Computed values

Compound; Case; Functional; Remark; Interstitial-F binding energy (positive if bound) relative to 2 separate F_i 3.8 Å into amorphous SiO2, Fermi energy at the a-InGaZnO4 VBM [eV]
near-interfacial V_O defect containing 2 added F atoms, a-SiO2 on a-InGaZnO4; 0.8 Å into the amorphous InGaZnO4 from interface 1; DFT (r2SCAN); "one site in one model; a lower structure may be missing; includes a wider rearrangement of the stack; not checked against measurements"; 4.03